Calculations on Ag4CuSn3Se8 (space group C2/m) with HSE06 hybrid DFT yield a maximum absolute local magnetic moment on Cu (atomic-sphere integration) of 0.33 μB. With r2SCAN meta-GGA, we obtain for Co3Al (space group Cmcm) an average Co Bader charge of -0.63 e and an average Al Bader charge of 1.90 e. Calculations on La4P3Se (space group Cmmm) with r²SCAN+rVV10 yield a compression modulus of 79 GPa. With HSE06 hybrid DFT, we obtain for Sr4Ru2O9 (space group P321) a theoretical electronic band gap of 2.7 eV. Calculations on Mg3Ag2Zn7 (space group R-3m) with r2SCAN meta-GGA yield a Zn–Zn nearest-neighbor distance of 2.54 Å, a nearest-neighbour bond length d(Ag–Zn) of 2.69 Å, a nearest-neighbour bond length d(Mg–Ag) of 2.97 Å and a nearest-neighbour bond length d(Mg–Zn) of 2.97 Å. With r2SCAN meta-GGA, we obtain for Ti4VFe5 (space group P4/mmm) a single-crystal elastic constant C11 of 190 GPa, a single-crystal elastic constant C12 of 17.5 GPa, a single-crystal elastic constant C13 of 42.6 GPa, a single-crystal elastic constant C33 of 220 GPa, a single-crystal elastic constant C44 of 65.8 GPa and a single-crystal elastic constant C66 of 68.0 GPa. Calculations on SrAg3In3 (space group Pmmn) with r2SCAN meta-GGA yield a DOS at E_F of 0.32 per eV per atom. With r²SCAN+rVV10 shifted to the HSE06 gap, we obtain for KFeSe2 (space group C2/c) a theoretical excess of the optical onset over the energy gap of 0.23 eV, an optical absorption edge at 10 μm⁻¹ (direct transitions only) of 2.56 eV, a coefficient of direct absorption for 589 nm light of 0.00 per μm and a photovoltaic efficiency limit of a 0.5 μm film from direct optical transitions of 15.9 %. Calculations on Ba6Au5Sb (space group Immm) with r2SCAN meta-GGA yield a real dielectric function ε_1(633 nm) of -1.3 and an imaginary part of the dielectric constant at a wavelength of 633 nm of 10. Calculations on YScCu2Si2 (space group P-3m1) with r2SCAN meta-GGA yield a principal EFG component V_zz at the Y site of -1.80 ×10²¹ V/m², a η of the EFG at Y of 0.00, a principal EFG component V_zz at the Sc site of -0.51 ×10²¹ V/m², a η of the EFG at Sc of 0.00, a magnitude of C_Q(Sc) of 2.73 MHz and a highest pure quadrupole resonance frequency of scandium of 0.585 MHz. With r2SCAN meta-GGA, we obtain for Zr2CoAg (space group P4/mmm) a DOS at E_F of 0.75 per eV per atom. Calculations on NaGa(SeO3)2 (space group Pnma) with r²SCAN shifted to the HSE06 gap yield a refractive index in the long-wavelength limit of 1.85, an optical permittivity ε_opt of 3.43, an index of refraction at 589 nm of 1.88, a long-wavelength birefringence of 0.111, a birefringence Δn at 589 nm of 0.121 and a reciprocal dispersive power of 37. Calculations on ScZr2Ru4Al (space group R-3m) with r2SCAN meta-GGA yield a reflectivity for light of wavelength 450 nm of 47 %, a reflectivity for light of wavelength 550 nm of 48 %, a reflectivity for light of wavelength 633 nm of 43 % and a reflectivity for light of wavelength 650 nm of 43 %. With r²SCAN+rVV10 shifted to the HSE06 gap, we obtain for RbKNbCl6 (space group P-31c) a refractive index in the long-wavelength limit of 1.72, an optical permittivity ε_opt of 2.97, an index of refraction at 589 nm of 1.69, a long-wavelength birefringence of 0.020, a birefringence Δn at 589 nm of 0.078 and an optical absorption edge at 1 μm⁻¹ (direct transitions only) of 1.74 eV. Calculations on La2Ag3Sn2 (space group C2/m) with r2SCAN meta-GGA (remark: metallic, and in good metals electrons carry most of the heat) yield a B/G ratio of 2.94, a speed of sound (longitudinal) of 3.52 km/s, a transverse sound velocity of 1.70 km/s, a mean sound speed of 1.91 km/s, a Debye characteristic temperature of 194 K and an amorphous limit of the lattice thermal conductivity of 0.45 W/mK. Calculations on La10Ga3Bi3 (space group P-62m) with r2SCAN meta-GGA yield an electron occupation of the 5d subshell per lanthanum atom of 2.1, a DOS-weighted average of E − E_F over occupied La 5d states of -1.37 eV, an electron occupation of the 4f subshell per lanthanum atom of 0.1, a DOS-weighted average of E − E_F over occupied La 4f states of -1.03 eV, an electron occupation of the 4s subshell per gallium atom of 1.2 and a DOS-weighted average of E − E_F over occupied Ga 4s states of -5.55 eV. Calculations on Fe5Ge (space group P-3m1) with r2SCAN meta-GGA (remark: metallic, and in good metals electrons carry most of the heat) yield an electronic thermal conductivity at 300 K from the Wiedemann–Franz law (PBEsol) of 28 W/mK, a B/G ratio of 3.61, a speed of sound (longitudinal) of 5.26 km/s, a transverse sound velocity of 2.37 km/s, a mean sound speed of 2.67 km/s, a Debye characteristic temperature of 348 K and an amorphous limit of the lattice thermal conductivity of 1.1 W/mK. Calculations on LaAgW2O8 (space group P-1) with r2SCAN meta-GGA yield an electron effective mass m_e* at 20° to [10−1] of 1.2 m0, a conduction-band effective mass at 14° to the b direction of 1.4 m0 and an electron effective mass m_e* at 5° to [1−11] of 5.0 m0. Calculations on Co4Au2Si7 (space group C2/m) with r2SCAN meta-GGA yield an ε_2 at 0.5 eV excluding the intraband (Drude) term of 59, an ε_2 at 0.75 eV excluding the intraband (Drude) term of 26, an ε_2 at 1 eV excluding the intraband (Drude) term of 18, an ε_2 at 1.25 eV excluding the intraband (Drude) term of 14, an ε_2 at 1.5 eV excluding the intraband (Drude) term of 16 and an ε_2 at 2 eV excluding the intraband (Drude) term of 17. With r2SCAN meta-GGA, we obtain for Ca2Cu6Sb5 (space group I4/mmm) a DOS at E_F of 0.21 per eV per atom. Calculations on Sr7Mn7O20 (space group P2/m) with r²SCAN+U yield an electron effective mass m* of 0.95 m0. With r²SCAN+rVV10, we obtain for Bi2TeSeI2 (space group Pm) a b-axis electron effective mass of 0.19 m0, an effective mass m_n* for electrons 9° away from the c axis of 0.23 m0 and a m_e* at 9° from the (100) plane normal of 1.1 m0. Calculations on Ba2RhSn (space group R3m) with r²SCAN+rVV10 yield an electron occupation of the 5p subshell per barium atom of 6.0, a DOS-weighted average of E − E_F over occupied Ba 5p states of -14.09 eV, an electron occupation of the 4d subshell per rhodium atom of 8.7, a DOS-weighted average of E − E_F over occupied Rh 4d states of -1.90 eV, an electron occupation of the 5s subshell per tin atom of 1.6 and a DOS-weighted average of E − E_F over occupied Sn 5s states of -7.39 eV. With r²SCAN+SOC, we obtain for K3TlBe2F8 (space group P-3m1) an E_g (r2SCAN+SOC) of 4.76 eV. With r2SCAN meta-GGA, we obtain for Ba2PuO3 (space group Cmc21) a nearest-neighbour bond length d(Pu–O) of 2.21 Å and a nearest-neighbour bond length d(Ba–O) of 2.60 Å. With HSE06 hybrid DFT, we obtain for AgH3C5O3S (space group P-1) a theoretical electronic band gap of 3.7 eV. Calculations on NpO2Cl2 (space group Pnma) with r²SCAN+U yield a ⟨V_Bader⟩(Np) of 15.4 Å³, a ⟨V_Bader⟩(O) of 16.5 Å³ and a ⟨V_Bader⟩(Cl) of 29.1 Å³. With r²SCAN+rVV10, we obtain for BaSr2SbN (space group P4/mmm) a single-crystal elastic constant C11 of 102 GPa, a single-crystal elastic constant C12 of 28.7 GPa, a single-crystal elastic constant C13 of 17.4 GPa, a single-crystal elastic constant C33 of 102 GPa, a single-crystal elastic constant C44 of 30.5 GPa and a single-crystal elastic constant C66 of 46.4 GPa. With r2SCAN meta-GGA, we obtain for La3CuSiS7 (space group P63) a principal EFG component V_zz at the La site of -8.78 ×10²¹ V/m², a η of the EFG at La of 0.93, a magnitude of C_Q(La) of 43.7 MHz, a highest pure quadrupole resonance frequency of lanthanum of 8.49 MHz, a principal EFG component V_zz at the Cu site of 7.91 ×10²¹ V/m² and a η of the EFG at Cu of 0.00. With r²SCAN+rVV10, we obtain for BaLaIr (space group R-3m) a volume-normalised absorption cross-section of a small spherical particle in water over 400–700 nm of 17 μm²/μm³ and a volume-normalised absorption cross-section of a small spherical particle in water over 700–1350 nm of 9.2 μm²/μm³. With r2SCAN meta-GGA, we obtain for HfZrCSe (space group P-6m2) an E_form of -1.4 eV per atom. With r2SCAN meta-GGA, we obtain for V4CrSi3 (space group I4/mcm) a shear modulus μ of 131 GPa, a modulus of elasticity of 320 GPa, a transverse contraction ratio of 0.22, a crystal density of 5.57 g/cc, a bulk modulus under hydrostatic loading of 190 GPa and an A_U of 0.11.